compound, space group, case, functional, remark, result
3C-silicon carbide, -, "Cr_C, 1 × 10²⁰ defects per cm³ in the +1 charge state, 3 unpaired spins each, chromium displaced to an interstitial-like position next to its vacated site, excluding scattering by free carriers", HSE06 (partly with r²SCAN force constants) + T-matrix and Boltzmann transport, the same calculation in r2SCAN missed its lab check on dopants that give free carriers; the defect's scattering is probably a little low; leaves out scattering by the defect's spin or reorientation; may not be converged in the phonon mesh, κph at 300 K for a 20 nm phonon-boundary scattering length 26.1 W/(m K); κph at 300 K for a 100 nm phonon-boundary scattering length 49.6 W/(m K); κph at 300 K for a 1000 nm phonon-boundary scattering length 76.8 W/(m K)
α-gallium(III) oxide, R-3c, "P_O, defects of charge -1 at 1×10²⁰ cm⁻³, no scattering by free electrons or holes, mean over crystal directions", PBEsol (partly with r²SCAN force constants) + T-matrix and Boltzmann transport, the same calculation in r2SCAN missed its lab check on dopants that give free carriers, κ_lat at 300 K with the defects modeled as pure mass disorder 15.2 W/(m K)
corundum (aluminum oxide), -, "Er_Al, charge state 0, defect concentration 1×10²⁰ cm⁻³, orientational average", r²SCAN + T-matrix and Boltzmann transport, this method missed its lab check; may not be converged in the phonon mesh, κph at 300 K for a 20 nm phonon-boundary scattering length 10.9 W/(m K); κph at 300 K for a 100 nm phonon-boundary scattering length 16.3 W/(m K); κph at 300 K for a 1000 nm phonon-boundary scattering length 22.0 W/(m K)
wurtzite AlN, P63mc, "interstitial O, neutral, 1e20 defects/cm³, averaged over directions", PBEsol (partly with r²SCAN force constants) + T-matrix and Boltzmann transport, the same calculation in r2SCAN missed its lab check, κph at 300 K for a 20 nm phonon-boundary scattering length 29.3 W/(m K); κph at 300 K for a 100 nm phonon-boundary scattering length 63.2 W/(m K); κph at 300 K for a 1000 nm phonon-boundary scattering length 110 W/(m K)
zinc-blende GeSi, F-43m, "Al on Ge's site, ordered model, charge -1, no free-carrier scattering, 1e20 defects/cm³", r²SCAN + T-matrix and Boltzmann transport, "this method missed its lab check on dopants that give free carriers; the real, disordered material conducts heat much less well", κph at 300 K for a 20 nm phonon-boundary scattering length 9.16 W/(m K); κph at 300 K for a 100 nm phonon-boundary scattering length 22.1 W/(m K); κph at 300 K for a 1000 nm phonon-boundary scattering length 48.5 W/(m K)
wurtzite gallium(III) nitride, P63mc, "Cu_i, defects of charge +1 at 1×10²⁰ cm⁻³, no scattering by free electrons or holes, mean over crystal directions", r²SCAN + T-matrix and Boltzmann transport, this method missed its lab check on dopants that give free carriers; the defect's scattering is probably a little low, κph at 300 K for a 20 nm phonon-boundary scattering length 15.4 W/(m K); κph at 300 K for a 100 nm phonon-boundary scattering length 32.2 W/(m K); κph at 300 K for a 1000 nm phonon-boundary scattering length 59.4 W/(m K)
bixbyite In2O3, Ia-3, "P on In's site, C2-symmetric In site, charge +2, no free-carrier scattering", r²SCAN + T-matrix and Boltzmann transport, this method missed its lab check on dopants that give free carriers; the defect's scattering is probably a little low, lattice thermal conductivity (LTC) with 1 × 10^17 defects/cm^3 at T = 300 K 13.4 W/(m K); lattice thermal conductivity at 300 K for a defect concentration of 1 × 10¹⁸ cm⁻³ 13.3 W/(m K); κL at 300 K with 1 × 10¹⁹ defects/cm³ 12.3 W/(m K); lattice heat conductivity for 1 × 10²⁰ defects per cubic centimetre at 300 K 8.34 W/(m K)
ZnInGaO4 (indium gallium zinc oxide), R3m, "La_Zn, ordered approximant, 1e20 defects/cc, each with charge +1, excl. free-carrier scattering, directional avg.", r²SCAN + T-matrix and Boltzmann transport, "this method missed its lab check on dopants that give free carriers; the defect's scattering is probably a little low; the real, disordered material conducts heat much less well", lattice thermal conductivity at 300 K with defect scattering from force-constant changes only 15.6 W/(m K)
rutile GeO2, P42/mnm, "P on Ge's site, charge +1, no free-carrier scattering, averaged over directions", PBEsol (partly with r²SCAN force constants) + T-matrix and Boltzmann transport, the same calculation in r2SCAN missed its lab check on dopants that give free carriers; the defect's scattering is probably a little low, lattice thermal conductivity (LTC) with 1 × 10^17 defects/cm^3 at T = 300 K 44.9 W/(m K); lattice thermal conductivity at 300 K for a defect concentration of 1 × 10¹⁸ cm⁻³ 44.9 W/(m K); κL at 300 K with 1 × 10¹⁹ defects/cm³ 44.3 W/(m K); lattice heat conductivity for 1 × 10²⁰ defects per cubic centimetre at 300 K 39.8 W/(m K); κ_lat(300 K) at a defect concentration of 1×10²¹ cm⁻³ 24.6 W/(m K)
diamond-cubic germanium, Fd-3m, "Be_Ge, charge -2, defect conc. 1E20 cm-3, w/o free-carrier scattering", r²SCAN + T-matrix and Boltzmann transport, this method missed its lab check on dopants that give free carriers, κ_lat at 300 K with the defects modeled as pure mass disorder 51.4 W/(m K); lattice thermal conductivity at 300 K with defect scattering from force-constant changes only 52.9 W/(m K)
B3 aluminum arsenide, -, "Sn_Al, charge +1, defect conc. 1E20 cm-3, w/o free-carrier scattering", PBEsol (partly with r²SCAN force constants) + T-matrix and Boltzmann transport, the same calculation in r2SCAN missed its lab check on dopants that give free carriers; the defect's scattering is probably a little low, lattice thermal conductivity at 300 K with defect scattering from force-constant changes only 61.7 W/(m K)
diamond cubic silicon, -, "Mg_i, charge +2, defect conc. 1E20 cm-3, w/o free-carrier scattering", PBEsol (partly with r²SCAN force constants) + T-matrix and Boltzmann transport, the same calculation in r2SCAN missed its lab check on dopants that give free carriers, lattice thermal conductivity at 300 K with defect scattering from force-constant changes only (defect mass neglected) 103 W/(m K)
cubic BAs, F-43m, "Hf on B's site, charge +1, Hf relaxed off the site, no free-carrier scattering", r²SCAN + T-matrix and Boltzmann transport, "this method missed its lab check on dopants that give free carriers; rough, as it's largely extrapolated to long waves", κ_lat(300 K) at a defect concentration of 1×10²¹ cm⁻³ 25.4 W/(m K)
C, Fd-3m, "Zr on C's site, neutral, 1e20 defects/cm³", PBEsol (partly with r²SCAN force constants) + T-matrix and Boltzmann transport, "the same calculation in r2SCAN missed its lab check; from a small supercell, whose images affect the defect strongly", κph at 300 K for a 20 nm phonon-boundary scattering length 59.5 W/(m K); κph at 300 K for a 100 nm phonon-boundary scattering length 145 W/(m K); κph at 300 K for a 1000 nm phonon-boundary scattering length 244 W/(m K)
monoclinic hafnia, P21/c, "F_O, threefold-coordinated O site, -1 charge state, free-carrier scattering neglected, directionally averaged", HSE06 (partly with r²SCAN force constants) + T-matrix and Boltzmann transport, the same calculation in r2SCAN missed its lab check on dopants that give free carriers; the defect's scattering is probably a little low; the change in the bonds probably reaches beyond the atoms calculated; the host's anharmonic force constants fit less well than usual, lattice thermal conductivity (LTC) with 1 × 10^17 defects/cm^3 at T = 300 K 13.1 W/(m K); lattice thermal conductivity at 300 K for a defect concentration of 1 × 10¹⁸ cm⁻³ 13.0 W/(m K); κL at 300 K with 1 × 10¹⁹ defects/cm³ 12.9 W/(m K); lattice heat conductivity for 1 × 10²⁰ defects per cubic centimetre at 300 K 11.5 W/(m K); κ_lat(300 K) at a defect concentration of 1×10²¹ cm⁻³ 7.20 W/(m K)
BN (boron nitride), F-43m, "H_i, charge state q = 0, spin S = 1/2, defect density 1×10²⁰ cm⁻³", r²SCAN + T-matrix and Boltzmann transport, this method missed its lab check; leaves out scattering by the defect's spin or reorientation, lattice thermal conductivity at 300 K with defect scattering from force-constant changes only (defect mass neglected) 541 W/(m K)